DFT results

intermetallic PtAl (P2₁3), hop of a host Al atom into an adjacent Al vacancy, hop length 3.02 Å, hop vector (-0.19, 0.31, 0.5) in units of the lattice vectors a, b, c by LAK + a wind-force scattering model (remark: the same calculation in r2SCAN missed its lab check; its sign is often wrong in transition metals) -> wind effective valence times resistivity, K, with the current parallel to the atomic jump (negative sign for a wind force along the electron flow) -44 μΩ-cm